DFT results

## Mn$_{3}$Hf$_{2}$Si (space group #194), (10$\bar{1}$0) facet
DFT-r2SCAN results
work function Φ: 4.24 eV

## ordered Na$_{0.125}$Li$_{0.875}$I (space group #225)
DFT-r2SCAN results
heat of formation: -1.38 eV atom⁻¹

## GaMnZnCuO$_{4}$ (space group #82)
HSEsol results
remark: the magnetic order is undecided
maximum on-site magnetic moment: 4.02 μ_B
spontaneous magnetization: 0.61 T
energy of the lowest non-ferromagnetic order relative to the ferromagnetic state: 0.0 meV per magnetic atom

## YTi3N5 (space group P-1)
DFT-r2SCAN results
heat of formation: -1.63 eV atom⁻¹